compound	symmetry	case	theory	remark	result
SnZrCl6	R-3	+1.6% uniaxial strain along [0001], other dimensions held	DFT-r2SCAN	-	computed direct band gap 2.651 eV
tetragonal TiNbMoZn	P4mm	-2% uniaxial strain along [001]	DFT-r2SCAN	without LO-TO splitting	highest optical phonon frequency at Γ 285 cm⁻¹